Computed values

formula  symmetry  system  functional  remark  weakest principal silicon-29 hyperfine coupling [MHz]  ²⁹Si principal hyperfine coupling constant (intermediate in magnitude) [MHz]  ²⁹Si A-tensor eigenvalue of greatest magnitude [MHz]
diamond cubic Si  Fd-3m  vacancy of Si next to interstitial O, charge -1, spin 1/2, about C2v symmetry, nucleus: Si with 4 Si at 2.36 to 2.38 Å, 2.38 Å from the atom with the most spin, mean of 2 alike  HSE06  rough, as it's sensitive to the k-mesh; the isotropic part lacks core polarization  -22.2  -23.6  -35.8